Calculated properties

With DFT (PBE), we obtain for a neutral Cd vacancy in CdSnF6 (R-3) (32-atom cell) an average outward movement of the atoms coordinating the defect site of 0.165 angstrom and a greatest distance moved by any host atom of 0.233 angstrom.
With HSE06 hybrid DFT, we obtain for the (112̄0) wurtzite GaAs surface (film thickness 8.0 Å) a valence band maximum below the vacuum level of 5.6 eV. In experiments on GaAs (F-43m), the ionisation energy is 5.5 eV (photoemission threshold).
With rev-vdW-DF2, we obtain for a 2D slab of monoclinic SnGeSb₄Te₈ (C2/m) (thickness of 2 layers) a valence band maximum below the vacuum level of 4.8 eV.
Calculations on the (010) surface of HfTaNbC3 (Imm2) (4.5 Å film) with r2SCAN meta-GGA yield a DOS near E_F (about ±0.2 eV) of 0.357 states/eV per atom.